Simulation summary

At the HSE06 hybrid DFT level, Sr on Ga's site in beta-Ga2O3 (space group C2/m) (charge +2, spin 3/2, on the Ga site with 6 O at a mean 2.00 Å, about Cs symmetry, nucleus: Ga with 4 O at 1.83 to 1.92 Å, 4.67 Å from the atom with the most spin, mean of 2 alike) (remark: a lower, rearranged state exists; a state with opposed spins is lower; the ground state is unsure; the sign means little, as η is near 1) shows a quadrupole coupling eQVzz/h of ⁶⁹Ga of 25.9 MHz and a field-gradient asymmetry η of 0.94.